PBEsol ΔSCF on r²SCAN+rVV10 geometries run on bare amorphous InGaZnO4, surface Zn atom (bonded to 4 O; 1.6 Å below the adsorbate-free surface's top heavy atom) beside reacted Ta(NMe2)5 (split into C8H24N4Ta (on Ga and O) and C2H6N (on Ga)), coverage 0.86 per nm² (remark: its lab check passed, but had no case like this; one small patch, and a learned potential made the glass; its calibration, in a metal, may not carry over; other products may be lower) finished: Zn 2p3/2 BE (vs. E_vac of the adsorbate-free surface, one-point calibration to experiment) = 1026.90 eV